crystal & space group & case & functional & E$_{f}$ [eV] \\
\hline
AlNiCoFe & F$\bar{4}$3m & neutral Al antisite on the Fe site, 32-atom cell, μ$_{i}$ = μ$_{i}$(pure element) & PBEsol & -1.2 \\